First-principles data

crystal	system	method	remark	calculated band gap (counting any defect levels) [eV]
antipolar orthorhombic (Pbca) ZrO2 with La on 3.12% of the cation sites and Ta on 3.12% of the cation sites	stress-free, one quasi-random Zr30LaTaO64 cell	HSE06 on r²SCAN+rVV10 geometries	not checked against measurements	5.2
wurtzite-type GaN with antimony substituted on 33.3% of the cation sites	fully relaxed Ga$_{32}$Sb$_{16}$N$_{48}$ supercell, one special quasi-random structure	HSE06	this method missed its lab check	1.1